DFT results

Compound; Space group; Method; Result
rhombohedral TiMn₃P₆Te₂O₂₄; R3; r²SCAN+U; "nearest-neighbour P–O distance 1.49 angstrom; nearest-neighbour Te–O distance 1.92 angstrom; nearest-neighbour Ti–O distance 1.94 angstrom; nearest-neighbour Mn–O distance 1.98 angstrom"
cubic Os₆Ba₄O₁₈Cl; I23; DFT-r2SCAN; "nearest-neighbour Os–O distance 1.96 angstrom; nearest-neighbour Ba–O distance 2.67 angstrom; nearest-neighbour Ba–Cl distance 3.01 angstrom"